Calculated properties

## magnesium silver antimonide (F4̄3m, no. 216)
PBEsol results
remark: without LO-TO splitting
highest optical phonon frequency at Γ: 180 cm⁻¹

## MoWC₂ (P3̄m1, no. 164)
PBEsol results
formation energy from the elements: -0.06 eV atom⁻¹

## CaScGeH (P6̄m2, no. 187)
PET-OMAD-S (machine-learned potential) results
remark: without LO-TO splitting
highest optical phonon frequency at Γ: 1108 cm⁻¹

## GeSiC₂ (P4̄m2, no. 115), +0.5% [001] uniaxial strain
HSE06@PBE results
calculated minimum direct band gap: 2.670 eV

## ScInN₂ (P4̄m2, no. 115), +2.4% [001] uniaxial strain
PBE results
cell volume per atom: 15.4 A^3/atom

## LaNi₂Si₂ (I4/mmm, no. 139)
CHGNet 0.3.0 (machine-learned potential) results
cell volume per atom: 16.4 A^3/atom

## CaZn2Sb2 (P-3m1), +2% biaxial strain in the (0001) plane, other dimensions held
SevenNet-l3i5 (machine-learned potential) results
strain energy: 6.105 meV/atom
average in-plane stress (tensile positive): 1.788 GPa

## alpha-hafnium
PBEsol results
intrinsic resistivity at 300 K: 29.7 μΩ-cm
measured: resistivity 29.6 μΩ cm (hcp)